First-principles data

Si(110):H (1 H per top Si), etch step (*Si)(*SiH)2SiH + HF(g) → (*SiH)2SiHF + *SiH (HF breaking the Si-Si back bond), simulation cell of 1.25 nm² / r2SCAN+rVV10 (remark: not checked against measurements) / initial-state adsorption energy Ead (negative for binding) -0.14 eV / E_rxn (product minus isolated reactants) -0.65 eV
alpha-cristobalite SiO2 (101) surface, single silanol coverage 4.9 /nm², reaction O-SiH3* + NH3 → O-SiH2(NH2)* + H2 (co-reactant's ligand exchange; following O-H* + SiH3(NiPr2) → O-SiH3* + HNiPr2; the grafted Si is bonded to one O of the surface), A = 1.63 nm² per surface cell / HSE06-D3(BJ)//r2SCAN+rVV10 (remark: not checked against measurements) / pre-reaction adsorption energy, negative when bound -0.71 eV / energy of reaction between isolated reactants and isolated products -0.83 eV / reaction energy from separated reactants to adsorbed products, before desorption -0.92 eV / desorption energy of the volatile product 0.08 eV